First-principles data

HSE06 on r²SCAN geometries gives an In atom (bonded to 5 O; 3.86 Å from the defect) at interstitial H (charge +1; as a hydroxyl; nearest metals In at 2.6 Å, Zn at 2.7 Å, In at 2.7 Å, In at 2.7 Å and In at 2.8 Å) in amorphous In-Ga-Zn oxide (In:Ga:Zn = 2:1:2) (remark: such values missed their lab check, which had only other elements; a learned potential made the glass) a ¹¹⁵In quadrupolar coupling constant C_Q of 176 MHz.

rev-vdW-DF2 on r²SCAN+rVV10 geometries gives one CO2 molecule in hydrogenated amorphous silicon carbonitride (SiCN:H) with 21% H (modelled as Si46N32C26H28) (remark: not checked against measurements; the glass is a bond-switching model; for the intact gas, which may also react with the glass; in some cells counted from a lower form of the glass) an incorporation energy at the lowest-energy site (relative to the isolated gas species, negative if bound, median of 5 supercells) of -0.35 eV.

HSE06 on r²SCAN+rVV10 geometries gives a free-standing (100) slab of monoclinic (P21/c) Hf₀.₅Zr₀.₅O₂ with 6 cation layers (alternating Hf and Zr planes, 2 NH₃ adsorbed per 27 Å² cell on each surface) (remark: not checked against measurements; sensitive to the arrangement of H) a magnitude of the vacuum-level offset between the two faces of 0.01 eV and an ionisation potential shift relative to the clean slab (measured from the bulk valence band maximum, averaged over the two faces) of -3.47 eV.

PBE0-D3(BJ)//ωB97X-D3(BJ) predicts that the product complex for the gas-phase ligand-exchange reaction Hf(CH₃O)₄ + Si₂H₆ → HfH(CH₃O)₃ + CH₃OSiH₂SiH₃ (multiplicity: singlet) (remark: not checked against measurements) has an enthalpy relative to the separated reactants at 298 K of 23.5 kJ/mol.

rev-vdW-DF2 gives PO adsorbed on Si-terminated IrSi(011) (axes b < a < c) (remark: this method missed its lab check) a ΔE_f (vs. H₂O(g), PH₃(g), H₂(g)) of -1.91 eV.

r2SCAN meta-GGA predicts that Y,Ta-codoped polar orthorhombic Hf₀.₅Zr₀.₅O₂ (Pca2₁) with 6.25% Y and 6.25% Ta on the cation sites (σ = 0, single SQS configuration, Hf₁₄Zr₁₄Y₂Ta₂O₆₄) (remark: not checked against measurements) has a K_VRH of 207 GPa and a Hill-averaged shear modulus of 108 GPa.

r²SCAN+rVV10 gives a gain peak (mostly the symmetric C-H stretch of CH3 bonded to Si) in the infrared difference spectrum (after less before, reacting groups only, field normal to the surface, 20 cm-1 line width) of the step Si-H* + SiMe3(NMe2) → Si-SiMe3* + HNMe2 on Si(110):H with one H on every atop site (1.3 nm² per periodic cell) (remark: not checked against measurements; this method's intensities are noisy on Si and Ge, and weak ones by twofold or more; the product may have lower forms) an IR intensity gain per cell, expressed as a single line of equal peak height of 11 km/mol.

r2SCAN meta-GGA predicts that a Ga atom (bonded to 4 O; 3.54 Å from the defect) at an O vacancy holding two H (charge +2; as one H on metal and a hydroxyl; the missing O was bonded to 3 Ga; nearest metals Ga at 2.0 Å, Ga at 2.2 Å, Ga at 2.6 Å, Ga at 3.2 Å and Ga at 3.4 Å) in amorphous In-Ga oxide (In:Ga = 1:5) (remark: not checked against measurements; a learned potential made the glass; without the cell's charged background, about 0.2 eV higher per unit of positive charge; with the core hole its sign may differ) has an initial-state ΔBE(Ga 1s) vs. the Ga mean in the defect-free film of 0.09 eV and an initial-state Ga 1s core-level binding energy shift relative to the same atom in the defect-free structure of 0.15 eV.